Simulation summary

Within CCSD(T)//ωB97X-D3(BJ), the gas-phase addition WOCl4 + HF → W(OH)Cl4F (remark: not checked against measurements; its basis overbinds saddles with such heavy atoms, so the barrier is probably too low) is found to have a ΔH‡(298 K) relative to separated reactants on the singlet surface of 90.3 kJ/mol.